{"compound": "1T-TaS2", "space_group": "P-3m1", "system": "+2.4% biaxial strain in the (0001) plane", "method": "LDA (VWN)+SOC", "density of electronic states g(E) within roughly 0.2 eV on either side of the Fermi level [states/eV per atom]": 0.623, "⟨vF⟩ [10⁵ m/s]": 4.501}
{"compound": "CaYIr2Ga", "space_group": "Imm2", "system": "+4.5% shear strain between [001] and [100]", "method": "hybrid DFT (HSE06)", "density of electronic states g(E) within roughly 0.2 eV on either side of the Fermi level [states/eV per atom]": 0.426, "E_strained − E_unstrained [meV per atom]": 5.922, "shearing stress (τ) [GPa]": 2.081}
{"compound": "TaNb3", "space_group": "P2/m", "system": "lattice fixed to that of TaMo3", "method": "hybrid DFT (HSE06)", "density of electronic states g(E) within roughly 0.2 eV on either side of the Fermi level [states/eV per atom]": 1.113}
{"compound": "blue gold (AuIn2)", "system": "uniaxial strain ∥ [111]: -0.8%", "method": "r2SCAN+SOC", "density of electronic states g(E) within roughly 0.2 eV on either side of the Fermi level [states/eV per atom]": 0.326, "⟨vF⟩ [10⁵ m/s]": 11.52, "E_strained − E_unstrained [meV per atom]": 0.096, "uniaxial stress (tension positive) [GPa]": -0.305}
{"compound": "GaSi5", "space_group": "P-3m1", "method": "hybrid DFT (HSE06)", "density of electronic states g(E) within roughly 0.2 eV on either side of the Fermi level [states/eV per atom]": 0.382}
{"compound": "palladium diantimonide", "space_group": "Pnnm", "system": "uniaxial strain ∥ [010]: +2.4%", "method": "vdW-DF3-opt2", "density of electronic states g(E) within roughly 0.2 eV on either side of the Fermi level [states/eV per atom]": 0.415, "E_strained − E_unstrained [meV per atom]": 5.372, "uniaxial stress (tension positive) [GPa]": 2.898}
{"compound": "Sc2RuIn", "space_group": "P4/mmm", "system": "at a pressure of 3 GPa", "method": "MS2", "density of electronic states g(E) within roughly 0.2 eV on either side of the Fermi level [states/eV per atom]": 0.342, "⟨vF⟩ [10⁵ m/s]": 5.733}
{"compound": "TaTiSi2As2", "space_group": "P4mm", "system": "lattice fixed to that of TaVSi2As2", "method": "hybrid DFT (HSE06)", "density of electronic states g(E) within roughly 0.2 eV on either side of the Fermi level [states/eV per atom]": 0.221}
{"compound": "Cd2Zn3Al", "space_group": "R-3m", "system": "lattice fixed to that of Mg2Zn3Al", "method": "DFT (r2SCAN)", "density of electronic states g(E) within roughly 0.2 eV on either side of the Fermi level [states/eV per atom]": 0.320, "direction-averaged Drude plasma frequency [eV]": 8.378, "ħω_p,ab [eV]": 8.351, "unscreened plasma frequency along c [eV]": 8.431, "ρ0λ averaged over transport directions [10⁻¹⁶ Ω m²]": 8.243, "basal-plane resistivity scaling figure of merit (ρ0λ) [10⁻¹⁶ Ω m²]": 8.275}
{"compound": "TiCuAl2", "space_group": "Imm2", "system": "lattice fixed to that of CoCuAl2", "method": "DFT (PBEsol)", "density of electronic states g(E) within roughly 0.2 eV on either side of the Fermi level [states/eV per atom]": 0.796, "⟨vF⟩ [10⁵ m/s]": 3.532, "direction-averaged Drude plasma frequency [eV]": 5.055, "ρ0λ averaged over transport directions [10⁻¹⁶ Ω m²]": 7.744}
{"compound": "Cu2IrGa", "space_group": "P4/mmm", "method": "DFT (PBEsol)", "density of electronic states g(E) within roughly 0.2 eV on either side of the Fermi level [states/eV per atom]": 0.296, "⟨vF⟩ [10⁵ m/s]": 6.077, "modulus of rigidity (Hill average) [GPa]": 81.90, "Hill-averaged Young's modulus [GPa]": 216.9, "C11 [GPa]": 281.9, "C12 [GPa]": 193.2}
{"compound": "CaZn2", "space_group": "Fd-3m", "method": "HSE12s", "density of electronic states g(E) within roughly 0.2 eV on either side of the Fermi level [states/eV per atom]": 0.457}
{"compound": "Hg2Pb2AsP2Sb", "space_group": "C2", "system": "lattice fixed to that of Cd2Pb2AsP2Sb", "method": "hybrid DFT (HSE06)", "density of electronic states g(E) within roughly 0.2 eV on either side of the Fermi level [states/eV per atom]": 0.033}
{"compound": "hcp Al", "space_group": "P63/mmc", "system": "-0.8% uniaxial strain along [0001]", "method": "GW (G0W0@PBEsol)", "remark": "doubtful: the k-mesh, or the interpolation on it, may be too coarse", "density of electronic states g(E) within roughly 0.2 eV on either side of the Fermi level [states/eV per atom]": 0.406}
{"compound": "Cr6PdPtN2", "space_group": "Fm-3m", "method": "HSE12s", "density of electronic states g(E) within roughly 0.2 eV on either side of the Fermi level [states/eV per atom]": 0.316}
{"compound": "Ti2SbP", "space_group": "P63/mmc", "system": "lattice fixed to that of Zr2SbP", "method": "hybrid DFT (HSE06)", "density of electronic states g(E) within roughly 0.2 eV on either side of the Fermi level [states/eV per atom]": 0.346}
{"compound": "TiPt4Al3", "space_group": "P4/mmm", "method": "r2SCAN+SOC", "density of electronic states g(E) within roughly 0.2 eV on either side of the Fermi level [states/eV per atom]": 0.437}
{"compound": "Ti2Cd", "space_group": "P63/mmc", "method": "WC", "density of electronic states g(E) within roughly 0.2 eV on either side of the Fermi level [states/eV per atom]": 1.278, "spin polarization around the Fermi energy [%]": -24.97, "highest spin moment of any atom [μB]": 0.616}
{"compound": "SrMgLa2", "space_group": "Fm-3m", "method": "hybrid DFT (HSE06)", "density of electronic states g(E) within roughly 0.2 eV on either side of the Fermi level [states/eV per atom]": 0.756, "⟨vF⟩ [10⁵ m/s]": 4.407, "modulus of rigidity (Hill average) [GPa]": 14.69, "Hill-averaged Young's modulus [GPa]": 37.04, "C11 [GPa]": 33.21, "C12 [GPa]": 22.09}
{"compound": "ScZr2Si", "space_group": "I-4m2", "system": "lattice fixed to that of ScZr2Al", "method": "hybrid DFT (HSE06)", "density of electronic states g(E) within roughly 0.2 eV on either side of the Fermi level [states/eV per atom]": 0.887, "⟨vF⟩ [10⁵ m/s]": 2.822}
{"compound": "ZnGa3Y4", "space_group": "Imm2", "method": "v2-sregTM", "density of electronic states g(E) within roughly 0.2 eV on either side of the Fermi level [states/eV per atom]": 0.740}
{"compound": "Nb2Al3", "space_group": "P4/m", "system": "lattice fixed to that of Zr2Al3", "method": "DFT (LDA)", "density of electronic states g(E) within roughly 0.2 eV on either side of the Fermi level [states/eV per atom]": 0.609}
{"compound": "PtNiAgAl3", "space_group": "P4mm", "system": "lattice fixed to that of PtNiCuAl3", "method": "SCAN", "density of electronic states g(E) within roughly 0.2 eV on either side of the Fermi level [states/eV per atom]": 0.265}
{"compound": "Sn7Si", "space_group": "R3m", "system": "+0.75% biaxial strain in the (11-20) plane", "method": "r2SCAN+SOC", "density of electronic states g(E) within roughly 0.2 eV on either side of the Fermi level [states/eV per atom]": 0.045}
{"compound": "V3Pd2", "space_group": "I4/mmm", "method": "DFT (LDA)", "density of electronic states g(E) within roughly 0.2 eV on either side of the Fermi level [states/eV per atom]": 0.907}
{"compound": "La3In2", "space_group": "Immm", "system": "-2.4% (010) biaxial strain", "method": "HSEsol+SOC", "density of electronic states g(E) within roughly 0.2 eV on either side of the Fermi level [states/eV per atom]": 0.584, "E_strained − E_unstrained [meV per atom]": 9.542, "average in-plane stress (tensile positive) [GPa]": -2.104}
{"compound": "CrPt2", "space_group": "Immm", "method": "DFT (PBEsol)", "remark": "not the ground state; doubtful", "density of electronic states g(E) within roughly 0.2 eV on either side of the Fermi level [states/eV per atom]": 0.857, "⟨vF⟩ [10⁵ m/s]": 3.686, "modulus of rigidity (Hill average) [GPa]": 151.9, "Hill-averaged Young's modulus [GPa]": 388.7, "ν (Hill average)": 0.280, "longitudinal acoustic velocity (polycrystalline average) [km/s]": 5.279}
{"compound": "indium monophosphide", "space_group": "P4/nmm", "method": "LDA (VWN)", "remark": "doubtful", "density of electronic states g(E) within roughly 0.2 eV on either side of the Fermi level [states/eV per atom]": 0.367, "⟨vF⟩ [10⁵ m/s]": 3.565}
{"compound": "SrLaAg2Ga2", "space_group": "P-3m1", "system": "-1.2% uniaxial strain along [11-20]", "method": "vdW-DF-C09", "remark": "doubtful: it relaxed to a cell whose proportions differ from the given one's by over 8%", "density of electronic states g(E) within roughly 0.2 eV on either side of the Fermi level [states/eV per atom]": 0.850, "E_strained − E_unstrained [meV per atom]": 0.815, "uniaxial stress (tension positive) [GPa]": -0.820}
{"compound": "LaPdZnGe2", "space_group": "I-4m2", "system": "-2% (110) biaxial strain", "method": "MS2", "density of electronic states g(E) within roughly 0.2 eV on either side of the Fermi level [states/eV per atom]": 0.252}
{"compound": "Heusler HfNi2Al", "method": "LAK", "density of electronic states g(E) within roughly 0.2 eV on either side of the Fermi level [states/eV per atom]": 0.686, "⟨vF⟩ [10⁵ m/s]": 3.828}
{"compound": "titanium monosilicide", "space_group": "P4/mmm", "method": "DFT (LDA)", "remark": "doubtful", "density of electronic states g(E) within roughly 0.2 eV on either side of the Fermi level [states/eV per atom]": 0.512}